Task: estimate the TASK result for monoclinic Ca₂PbBr₆ (C2/m, monoclinic) (under biaxial strain of +2.4% in the (001) plane).
Answer: calculated bandgap energy 4.9 eV